Calculated properties

Formula	System	Theory	Remark	Result
SiO2 on Si(110) (model 2)	Si atom (bonded to 4 O at 1.53 to 1.69 Å; 1.5 Å from the defect's centre; 3.0 Å into the amorphous SiO2 from the interface) at an O dangling bond (backed by one Si) (charge -1; 3.6 Å into the amorphous SiO2 from the interface) in a stack	r²SCAN ΔSCF on HSE06 geometries	atoms' shifts narrowly missed their lab check; one small model of the interface; the frozen core made Si's shifts 12% too large in test molecules; includes this model's interface dipole	ΔBE(Si 2p) vs. the interior mean of defect-free Si 1.24 eV
Si	C<sub>i</sub>-Sb<sub>Si</sub> pair, charge +1, atom: Si with 1 C at 1.77 Å, 2 Si at 2.31 Å and 1 Sb at 2.69 Å, 1.8 Å from the defect	r²SCAN ΔSCF	such values missed their lab check; one k-point can split like atoms by about 0.3 eV; the frozen core may make Si's shifts 10 to 20% too large	Si 2p core-electron binding energy shift (ΔCEBE) relative to the pristine lattice 0.74 eV; initial-state term of ΔE<sub>B</sub>(Si 2p) (defective minus perfect crystal) 0.67 eV; final-state contribution to the Si 2p core-level shift relative to the perfect crystal 0.07 eV